{"formula": "(001)-oriented polar orthorhombic Hf0.5Zr0.5O2 (space group Pca2_1) between short-circuited (110)-oriented molybdenum electrodes", "case": "8 cation layers thick, ordered cation sublattice, bcc Mo matched to the film's in-plane cell, single-domain model with abrupt interfaces, polarization taken relative to cubic fluorite, Nb-substituted first electrode plane at the top interface, polarization pointing away from that interface", "xc": "PBEsol on r²SCAN+rVV10 geometries", "remark": "not checked against measurements", "electric field in the film perpendicular to the interfaces (positive in the polarisation direction) [MV/cm]": 3.0}
{"formula": "zero-bias junction of w-Al0.67Sc0.33N(0001) with Ti-terminated TiN(111) on both sides", "case": "8 cation planes thick, ordered alloy with zigzag chains of the rarer cation, rock-salt TiN strained to fit the film, abrupt single-domain model, with 1/3 H added for each outermost cation at its top interface, polarized away from the top interface", "xc": "RPBE on r²SCAN+rVV10 geometries", "remark": "not checked against measurements; the electrode is strained by up to 5.6%", "electric field in the film perpendicular to the interfaces (positive in the polarisation direction) [MV/cm]": 5.5}
{"formula": "(001)-oriented polar orthorhombic ZrO2 (space group Pca2_1) between short-circuited (110)-oriented tungsten electrodes", "case": "8 cation planes thick, bcc W strained to fit the film, abrupt single-domain model, polarization counted from cubic fluorite, with 1 O removed for each outermost cation at its top interface, polarized toward the top interface", "xc": "PBEsol on r²SCAN+rVV10 geometries", "remark": "not checked against measurements", "electric field in the film perpendicular to the interfaces (positive in the polarisation direction) [MV/cm]": -4.4}
{"formula": "a shorted capacitor of wurtzite ZnO (0001) between Hf-ended HfN(111) electrodes", "case": "8 cation planes thick, rock-salt HfN strained to fit the film, single domain", "xc": "PBEsol on r²SCAN+rVV10 geometries", "remark": "not checked against measurements; an interface reacted; sensitive to the k-mesh; a band edge is near the Fermi level in r2SCAN+rVV10, so carriers may spill into the film", "electric field in the film perpendicular to the interfaces (positive in the polarisation direction) [MV/cm]": -0.9}
{"formula": "wurtzite Ga0.67Sc0.33N(0001) capacitor with shorted CoAl(110) electrodes", "case": "CoAl of CsCl structure type constrained to the film's in-plane cell, ordered alloy 8 cationic layers thick with minority cations along zigzag chains, one domain, sharp interfaces", "xc": "r²SCAN+rVV10", "remark": "not checked against measurements; the electrode is strained by up to 6.6%", "electric field in the film perpendicular to the interfaces (positive in the polarisation direction) [MV/cm]": 4.4}
{"formula": "shorted FeCAP made of (001)-oriented Pca21 ZrO2 and (111)-oriented, titanium-terminated TiN electrodes", "case": "8 cation planes thick, rock-salt TiN strained to fit the film, abrupt single-domain model, polarization counted from cubic fluorite, with 1 O removed for each outermost cation at its top interface, polarized toward the top interface", "xc": "PBEsol on r²SCAN+rVV10 geometries", "remark": "not checked against measurements; a band edge is near the Fermi level in r2SCAN+rVV10, so carriers may spill into the film; the film became distorted at an interface", "electric field in the film perpendicular to the interfaces (positive in the polarisation direction) [MV/cm]": -3.2}
{"formula": "(001)-oriented polar orthorhombic Hf0.5Zr0.5O2 film (space group Pca2_1) between two short-circuited IrAl(110) electrodes", "case": "8 cation layers thick, ordered alloy, CsCl-type IrAl strained to match the film, abrupt interfaces, single domain, polarization relative to cubic fluorite", "xc": "r²SCAN+rVV10", "remark": "not checked against measurements", "electric field in the film perpendicular to the interfaces (positive in the polarisation direction) [MV/cm]": 1.5}
{"formula": "a shorted capacitor of wurtzite AlN (0001) between Pt(111) electrodes", "case": "8 cation planes thick, fcc Pt strained to fit the film, abrupt single-domain model, with 1 N added for each outermost cation at its top interface, polarized away from the top interface", "xc": "RPBE on r²SCAN+rVV10 geometries", "remark": "not checked against measurements; an electrode reconstructed", "electric field in the film perpendicular to the interfaces (positive in the polarisation direction) [MV/cm]": -3.0}
{"formula": "MFM capacitor of tetragonal (P4mm) PbZr0.5Ti0.5O3 (001) with its Ir-terminated IrAl(001) top and bottom electrodes shorted", "case": "17 cation planes thick, ending in PbO, ordered alloy, CsCl-type IrAl strained to fit the film, abrupt single-domain model", "xc": "PBEsol on r²SCAN+rVV10 geometries", "remark": "not checked against measurements; the electrode is strained by up to 5.7%", "electric field in the film perpendicular to the interfaces (positive in the polarisation direction) [MV/cm]": 0.1}